Task: estimate the DD-PBE0 on HSE06 geometries result for Sc on Zr's site next to interstitial H in monoclinic ZrO2 (P21/c) (charge -1, spin 1/2, about C1 symmetry, nucleus: Zr with 7 O at 2.04 to 2.29 Å, 3.39 Å from the atom with the most spin) (remark: hardly checked against measurements for such a metal; this charge is never the stable one; the orbital term is left out, and may be large; the isotropic part lacks core polarization).
Answer: ⁹¹Zr dipolar hyperfine term T (A∥ = a_iso + 2T) -1.66 MHz

Q: What does PBEsol on HSE06 geometries give for a complex of a vacant O site and La on the Hf site in ordered Hf0.5Zr0.5O2 (Pc) (polar orthorhombic phase, Hf and Zr in alternate (001) planes, charge -2, spin 1/2, on the O site with 2 Hf and 1 Zr at a mean 2.11 Å, about C1 symmetry, nucleus: Zr with 7 O at 2.04 to 2.33 Å, 6.19 Å from the atom with the most spin) (remark: hardly checked against measurements for such a metal; the orbital term is left out, and may be large; the isotropic part lacks core polarization)?
A: The ⁹¹Zr dipolar hyperfine term T (A∥ = a_iso + 2T) is -3.29 MHz.